Calculated properties

When a fluorine substitutional on oxygen complexed with a chlorine substitutional on oxygen in alpha-alumina (space group R-3c) (charge -1, spin 1/2, about C1 symmetry, nucleus: O with 3 Al at 1.76 to 1.85 Å, 2.6 Å from the atom with the most spin) is calculated with hybrid DFT (HSE06) (remark: this charge is never the stable one), the isotropic part of the ¹⁷O hyperfine tensor is -60.3 MHz, the ¹⁷O anisotropic HFCC A_aniso (A∥ = A_iso + 2A_aniso) is -6.53 MHz, the electric quadrupole interaction constant eQV_zz/h of O-17 is 3.45 MHz, the EFG asymmetry parameter η is 0.24, the spin density integrated over the atom's Voronoi cell is 0.048 electrons and the s-orbital spin population in the atom's PAW sphere is 0.007 electrons.
When an oxygen interstitial complexed with a zirconium substitutional on hafnium in monoclinic hafnium oxide (charge +1, spin 1/2, about C1 symmetry, nucleus: O with 1 O at 1.37 Å, 2 Hf at 2.17 to 2.34 Å and 1 Zr at 2.29 Å, 1.37 Å from the atom with the most spin) is calculated with hybrid DFT (HSE06) (remark: this charge is never the stable one), the isotropic part of the ¹⁷O hyperfine tensor is -18.3 MHz, the ¹⁷O anisotropic HFCC A_aniso (A∥ = A_iso + 2A_aniso) is -29.7 MHz, the electric quadrupole interaction constant eQV_zz/h of O-17 is -15.7 MHz, the EFG asymmetry parameter η is 0.24, the spin density integrated over the atom's Voronoi cell is 0.143 electrons and the s-orbital spin population in the atom's PAW sphere is 0.003 electrons.